Simulation summary

According to SOGGA11-X, Sr4Sn2Sb3P (Cm) (remark: doubtful: it includes the strain energy of another functional's geometry) has an energy of mixing from Sr2SnSb2 and Sr2SnP2 in the Cmc21 structure of 27.39 meV/atom.